Computed values

compound	space group	system	functional	remark	result	measured
ZnMn₂C(112̄0) surface	R3m, #160	7.0 Å thick layer	r2SCAN	doubtful	E_surf 1.9 J/m2	-
Ca3InN3	Cmcm	neutral N interstitial, 28-atom cell	WC	doubtful: the result may have an error that comes from the set-up or the analysis	largest local magnetic moment (spin contribution) 0.039 Bohr magnetons	-
Al₂In₅As₇	I4̄m2, #119	Zn substitutional on In (site 1 of 3), on 1 of 10 sublattice sites	r2SCAN	-	substitution energy E_sub 0.7 eV	-
Cu₂KRbH₄	F4̄3m, #216	-	r2SCAN	doubtful: the cell's symmetry or starting geometry may have kept it from a lower structure	arithmetic mean of the Voigt and Reuss shear moduli 24.79 GPa; polycrystalline Young's modulus (Hill) 62.06 GPa	-
Zn₇Ru₉Sb₈	Fm3̄m, #225	In substitutional on Zn (8-fold site), on 1 of 7 sublattice sites	HSE06	-	DOS within ~0.4 eV of EF 0.275 states/eV per atom	-
Ru₂VMg	P4/mmm, #123	neutral Mg-on-vanadium antisite defect, vs. pure elements, 32 atoms/cell	PET-OMat-S (machine-learned potential)	-	ΔEf 1.9 eV	-
AlTi₂C MAX phase	-	Sn substitutional on Al, x_Sn = 5.56%	r2SCAN	-	DOS within ~0.4 eV of EF 0.368 states/eV per atom	-
1T-PtS₂	P3̄m1, #164	Be substitutional on Pt, on 1 of 9 sublattice sites	r²SCAN+rVV10	-	calculated largest energy gap near the Fermi level 0.348 eV; calculated highest occupied to lowest unoccupied eigenvalue gap 0.000 eV	undoped PtS2 (P-3m1): band gap = 0.95 eV